Calculated properties

At the r2SCAN level, Hg1 Se1 Te2 Zn2 (space group P3m1, #156) shows a unit-cell edge length a of 4.340 Å, a c-axis lattice parameter of 10.59 Å, a density of 6.394 g cm⁻³, a mean nearest-neighbour distance of 2.583 Å, a minimum first-shell distance around Hg of 2.682 Å and a distance from Hg to its farthest first-shell neighbor of 2.814 Å.
At the revTPSS level, Cd4 Mg1 O8 Zn3 (space group Pm, #6) (ε = +2.4% along [001], all other strain components zero) (remark: doubtful: the gap is so narrow that the bands may be inverted) shows a CBM effective mass of 0.07 m_0.